3C-SiC (F-43m) / GFN1-xTB (tight binding) / mixing enthalpy (reference states: C and Si, both in space group Fd-3m) 27.53 meV per atom